DFT results

orthorhombic ErSeBr [Pmmn] by rVV10 (remark: not the ground state) => net moment 1.0 μB/atom